DFT results

crystal; space group; case; theory; remark; computed band gap [eV]
TiVO4; I-4m2; -1.5% biaxial strain in the (001) plane; DFT (LDA); -; 0.00
trigonal ordered Ga₀.₅Al₀.₅Sb; P3m1, trigonal; -; PBE0; -; 1.26
trigonal As₂Ge₂Te₅; P3̄m1, trigonal; -; PBE0@PBE; doubtful: the k-points may have missed a band edge, or a crossing of bands; 1.05
monoclinic AgCo; P2/m, monoclinic; -; DFT-PBE; -; 0.00